Simulation summary

| Formula | Space group | System | Method | Remark | Result |
|---|---|---|---|---|---|
| gas-phase ligand exchange SiH(N(CH3)2)3 + AlH3 → SiH2(N(CH3)2)2 + AlH2(N(CH3)2) | - | - | PW6B95-D3(BJ)//ωB97X-D3(BJ) | not checked against measurements; the saddle lies below the separated products | activation enthalpy at 298 K relative to the separated reactants on the singlet surface -71.4 kJ/mol |
| LaAuIn intermetallic | P-62m | cell and coordinates from the r²SCAN meta-GGA | LAK | - | specific Sharvin conductance, (0001) plane 0.366 ×10¹⁵ S/m²; specific Sharvin conductance, (10-10) plane 0.186 ×10¹⁵ S/m²; specific Sharvin conductance, (11-20) plane 0.185 ×10¹⁵ S/m²; specific Sharvin conductance, (10-11) plane 0.335 ×10¹⁵ S/m² |
| P21/c monoclinic phase of Hf0.5Zr0.5O2 with Ti dopants occupying 6.25% of cation sites | - | epitaxial constraint: polar phase (111), biaxial strain 0%, orientation of lowest energy for this phase, 1 SQS, Hf15Zr15Ti2O64 | HSE06 on r2SCAN+rVV10 geometries | not checked against measurements; the monoclinic phase is strongly distorted | highest occupied state relative to that of the polar Pca2_1 film (anion alignment) -0.17 eV; CBM relative to the polar Pca21 film's CBM, anion-aligned 0.15 eV |
| near-interfacial V_O in an amorphous HfO2/InGaZnO4 bilayer, both layers amorphous | - | 2.8 Å deep in the a-InGaZnO4 layer measured from interface 2, bonded to 1 Ga, 2 In and 1 Zn | r2SCAN | one site in one model; shallow levels aren't counted; the defect moves or rebonds away from this site; a lower structure may be missing | lowest-formation-energy charge state across the whole amorphous InGaZnO4 band gap 2 e |